DFT (r2SCAN) run on amorphous InGaZnO4 of low density (5.53 g/cm³), In atom (neighbours O at 2.07, 2.12, 2.18 and 2.34 Å; nearest metal Ga at 3.28 Å; 2.12 Å from the defect) with the most spin in its sphere at an O vacancy with one H 2.6 Å away (charge 0; as H on metal; the missing O was bonded to 4 In; the metals nearest to the vacant site are In at 2.1 Å, In at 2.2 Å, In at 2.6 Å, In at 2.7 Å and Ga at 3.6 Å) (remark: a learned potential made the glass; this form is never the stable one in HSE06) finished: s-like net spin within the atom's PAW radius = 0.091 electrons, on-site p spin magnetisation within the PAW radius = 0.084 electrons, n_d↑ − n_d↓ in the atom's PAW sphere = 0.008 electrons